DFT results

orpiment (As2S3), biaxial ε_∥ = -1%, (010) plane
functional: r²SCAN+D3(BJ)
E_strain: 1.448 meV/atom
avg. in-plane stress (+ = tension): -0.912 GPa

Ru2CoNi2Al3 (space group R3m), +3% uniaxial strain along [1-100], other dimensions held
functional: PET-OMat-S (machine-learned potential)
E_strain: 10.12 meV/atom
tension-positive uniaxial stress: 8.262 GPa

ordered AlAs0.8Sb0.2 (space group Imm2), biaxially strained by +3.6% in the (001) plane, cell otherwise fixed
functional: r²SCAN
E_strain: 29.11 meV/atom
avg. in-plane stress (+ = tension): 4.996 GPa

NbPd2 (space group Immm), under uniaxial strain of +2% in the [100] direction
functional: CHGNet 0.3.0 (machine-learned potential)
E_strain: 1.244 meV/atom
tension-positive uniaxial stress: 0.848 GPa

LaCN2Cl (space group P21/m), -3.6% biaxial strain in the (001) plane
functional: MACE-MPA-0 (machine-learned potential)
E_strain: 31.16 meV/atom
avg. in-plane stress (+ = tension): -8.745 GPa

Zr5Si4 (space group R-3m), +2.25% biaxial strain in the (0001) plane
functional: PBEsol
remark: doubtful
E_strain: 4.620 meV/atom

ZrPtSi (space group Pnma), under uniaxial strain of +1.2% in the [100] direction
functional: optPBE-vdW
E_strain: 1.472 meV/atom
tension-positive uniaxial stress: 2.294 GPa

Sr2YBiO2Te3 (space group Cm), biaxial ε_∥ = -2.4%, (001) plane
functional: PET-MAD-S 1.6 (machine-learned potential)
E_strain: 8.645 meV/atom
avg. in-plane stress (+ = tension): -2.162 GPa

MnCoGe (space group P6_3/mmc), ε = -2.25% along [11-20], all other strain components zero
functional: MACE-MPA-0 (machine-learned potential)
E_strain: 6.378 meV/atom
tension-positive uniaxial stress: -7.371 GPa

ordered Si0.5Sn0.5 (space group P4_122), +3.6% shear deformation between [100] and [001]
functional: SG4
E_strain: 3.835 meV/atom
shearing stress: 1.340 GPa

Ba2WO5 (space group Pnma), biaxial ε_∥ = +1.5%, (001) plane
functional: PET-OMAD-S (machine-learned potential)
E_strain: 2.869 meV/atom
avg. in-plane stress (+ = tension): 1.963 GPa

Cr3WTi2C6 (space group C2/m), ε = -4.5% along [010], all other strain components zero
functional: PET-OMat-S (machine-learned potential)
E_strain: 29.13 meV/atom
tension-positive uniaxial stress: -22.94 GPa

ZrAl3-type Pd3In, biaxially strained by +1% in the (001) plane, cell otherwise fixed
functional: r²SCAN
E_strain: 3.218 meV/atom
avg. in-plane stress (+ = tension): 3.166 GPa

Pb2Sn3HgTe6 (space group C2/m), ε = -2.4% along [010], all other strain components zero
functional: PBEsol
remark: doubtful
E_strain: 5.063 meV/atom

Ag4Cu3Al (space group I4/mmm), under uniaxial strain of +1.2% in the [001] direction
functional: SevenNet-0 (machine-learned potential)
E_strain: 0.239 meV/atom
tension-positive uniaxial stress: 0.423 GPa

ZrSnPt2Se8 (space group P1), biaxial ε_∥ = +1%, (001) plane
functional: rev-vdW-DF2
E_strain: 1.041 meV/atom
avg. in-plane stress (+ = tension): 0.796 GPa